- amorphous gallium-zinc oxide (1:5 Ga:Zn), O atom (bonded to 2 Ga and 1 Zn; 3.86 Å from the defect) at interstitial H (charge -1; as a hydroxyl; nearest metals Zn at 2.5 Å, Zn at 2.5 Å, Zn at 3.3 Å, Zn at 3.4 Å and Zn at 3.6 Å): HSE06 on r2SCAN geometries (remark: such values missed their lab check; a learned potential made the glass; it may ionize in a larger cell; metals trap two of the electrons, and in HSE06 such forms are almost never as stable as charge +1) quadrupole coupling C_Q of ¹⁷O 4.48 MHz
- amorphous In2O3, O atom (neighbours In at 2.07 Å (which has 4 O), In at 2.11 Å (5 O), In at 2.14 Å (5 O); 2.1 Å from the defect) at an O vacancy (charge +2; the missing O was bonded to 4 In; nearest metals In at 2.2 Å, In at 2.6 Å, In at 2.7 Å, In at 2.8 Å and In at 3.6 Å): LAK on r2SCAN geometries (remark: such values missed their lab check; a learned potential made the glass; includes a lasting rearrangement of the glass) quadrupole coupling C_Q of ¹⁷O 5.48 MHz, field-gradient asymmetry η 0.09
- amorphous oxide with a metal composition of In:Ga:Zn = 3:2:1, O atom (bonded to 2 In and 1 Ga; to 2 In, 1 Ga and 1 Zn without the defect; 3.62 Å from the defect) at an O vacancy holding one H (charge +1; as H on metal; the missing O was bonded to 1 In, 1 Ga and 1 Zn; nearest metals Ga at 1.7 Å, In at 2.0 Å, Zn at 3.2 Å, Ga at 3.2 Å and In at 3.7 Å): DFT-r2SCAN (remark: such values missed their lab check; a learned potential made the glass; includes a lasting rearrangement of the glass) quadrupole coupling C_Q of ¹⁷O 5.48 MHz, field-gradient asymmetry η 0.37
- amorphous indium-zinc oxide (2:1 In:Zn), O atom (bonded to 1 In and 3 Zn; 3.53 Å from the defect) at interstitial H (charge +1; as a hydroxyl; nearest metals Zn at 2.4 Å, Zn at 2.5 Å, In at 2.6 Å, Zn at 2.6 Å and Zn at 3.0 Å): LAK on r2SCAN geometries (remark: such values missed their lab check; a learned potential made the glass) quadrupole coupling C_Q of ¹⁷O 1.74 MHz